Task: estimate the Boltzmann equation in r2SCAN result for KGaH4 (space group Pnma).
Answer: mean width of the phonons, as a share of their frequency, in r2SCAN at 300 K 27.0 %

Q: What does rev-vdW-DF2 give for SnClF (space group #62)?
A: The energy of formation is -1.80 eV per atom.